DFT results

| Formula | Method | Remark | Energy change on adsorbing an isolated atom on the surface (negative if bound) [eV] |
|---|---|---|---|
| a single Ni adatom on Pt(111) under 1.5% of biaxial compression | PBEsol | the same calculation in r2SCAN+rVV10 missed its lab check on metal adatoms | -4.325 |
| a single Ag adatom on monolayer WSe2 under 3% of biaxial tension | r2SCAN+rVV10 | this method missed its lab check on metal adatoms | -0.734 |
| single Rh adatom on 1L-MoTe2 | r2SCAN+rVV10 | this method missed its lab check on metal adatoms | -3.065 |
| single B adatom on the Nb(110) surface | r2SCAN+rVV10 | not checked against measurements; the adatom is metastable, as it's lower once it enters or rearranges the surface | -6.201 |
| isolated cobalt adatom on the (111) surface of aluminum subjected to 3% tensile biaxial strain | r2SCAN+rVV10 | this method missed its lab check on metal adatoms; the adatom is metastable, as it's lower once it enters or rearranges the surface; it's partly embedded in the top layer | -3.436 |
| single W adatom on one pseudomorphic layer of Rh grown on Cu(111) | r2SCAN+rVV10 | this method missed its lab check on metal adatoms; the program warned about an electronic state; the slab's magnetism may be an artefact; the added element's arrangement is assumed | -5.786 |
| V/GaN(10-10) (single adatom, bare surface) | rev-vdW-DF2 | the same calculation in r2SCAN+rVV10 missed its lab check on metal adatoms; the adatom is metastable, as it's lower once it enters or rearranges the surface; functionals disagree on its spin | -3.893 |
| individual tantalum atom adsorbed on the (111) surface of rhodium under an equibiaxial compressive strain of 3% | r2SCAN+rVV10 | this method missed its lab check on metal adatoms; the slab's magnetism may be an artefact | -7.833 |
| a single V adatom on bare tetragonal W2N(001), of the β-Mo2N type | RPBE | the same calculation in r2SCAN+rVV10 missed its lab check on metal adatoms; the adatom is metastable, as it's lower once it enters or rearranges the surface; functionals disagree on its spin; the surface is metastable, as it has a lower form | -3.544 |
| a single Cr adatom on Ag(100) | RPBE | the same calculation in r2SCAN+rVV10 missed its lab check on metal adatoms | -1.631 |
| a single W adatom on Ta(110) with Pt in a quarter of its top layer | RPBE | the same calculation in r2SCAN+rVV10 missed its lab check on metal adatoms; the added element's arrangement is assumed | -5.936 |
| a single Zn adatom on Au(100) | PBEsol | the same calculation in r2SCAN+rVV10 missed its lab check on metal adatoms | -1.981 |
| single Si adatom on the Zr(0001) surface | PBEsol | not checked against measurements | -5.443 |
| lone Pd adatom on an octahedrally coordinated (1T) PtSe2 monolayer | rev-vdW-DF2 | the same calculation in r2SCAN+rVV10 missed its lab check on metal adatoms | -2.457 |
| a single Ti adatom on monolayer MoS2 under 1.5% of biaxial tension | HSE06+D3(BJ)//r2SCAN+rVV10 | the same calculation in r2SCAN+rVV10 missed its lab check on metal adatoms; the adatom is metastable, as it's lower once it enters or rearranges the surface; functionals disagree on its spin | -2.583 |
| single Sb adatom on the W(211) surface | PBEsol | not checked against measurements | -5.518 |
| lone Si ad-atom directly on InAs(110), with no layer in between | rev-vdW-DF2 | not checked against measurements; the adatom is metastable, as it's lower once it enters or rearranges the surface | -2.901 |
| single F adatom on 1L-MoSe2 | r2SCAN+rVV10 | not checked against measurements | -1.579 |
| individual silver atom adsorbed on Si(111) whose outermost atoms are each terminated by one chlorine atom | PBEsol | the same calculation in r2SCAN+rVV10 missed its lab check on metal adatoms | -1.268 |
| lone Nb adatom on an octahedrally coordinated (1T) HfS2 monolayer | PBEsol | the same calculation in r2SCAN+rVV10 missed its lab check on metal adatoms | -5.803 |
| single Ni adatom on the Ir(100) surface | RPBE | the same calculation in r2SCAN+rVV10 missed its lab check on metal adatoms; functionals disagree on its spin | -4.236 |
| single W adatom on the Mo(110) surface whose outermost layer is one-quarter Au | PBEsol | the same calculation in r2SCAN+rVV10 missed its lab check on metal adatoms; the adatom is metastable, as it's lower once it enters or rearranges the surface; the added element's arrangement is assumed | -7.366 |
| lone Ge adatom on an octahedrally coordinated (1T) PtS2 monolayer | HSE06+D3(BJ)//r2SCAN+rVV10 | not checked against measurements | -1.782 |
| lone Ga adatom on the bare (010) face of NiSi (space group No. 62 in the Pnma setting, b shortest) | r2SCAN+rVV10 | this method missed its lab check on metal adatoms; probably depends on the cell's size; the thin slab distorts; the surface is metastable, as it has a lower form | -3.845 |
| single Rh adatom on 1L-WS2 | PBEsol | the same calculation in r2SCAN+rVV10 missed its lab check on metal adatoms | -3.569 |
| single Au adatom on the Os(0001) surface | r2SCAN+rVV10 | this method missed its lab check on metal adatoms | -3.784 |
| lone Ag ad-atom directly on NiAl(110), with no layer in between | rev-vdW-DF2 | the same calculation in r2SCAN+rVV10 missed its lab check on metal adatoms | -2.517 |
| lone Ga ad-atom directly on AlN(10-10), with no layer in between | PBEsol | the same calculation in r2SCAN+rVV10 missed its lab check on metal adatoms | -2.290 |
| single Ag adatom on bare α-quartz SiO2(0001), closed by siloxane bridges | r2SCAN+rVV10 | this method missed its lab check on metal adatoms | -0.226 |